First-principles data

[PBEsol ΔSCF on r2SCAN+rVV10 geometries] Mo(110) (clean surface), surface Mo atom (bonded to 10 Mo, and to C of the adsorbate; level with the adsorbate-free surface's top heavy atom; one of 4 alike) beside the adsorbed product of the step AlMe2* → AlMe* + Me* (earlier: AlMe3 monomer dissociates at its bond to Me), θ = 0.89 nm⁻² (remark: its lab check passed, but had no case like this; the product may have lower forms): core-level Mo 3d5/2 binding energy (from the Fermi level, calibrated to one measured line) = 227.75 eV, core-level Mo 3d5/2 binding-energy shift (relative to the substrate's own line) = -0.15 eV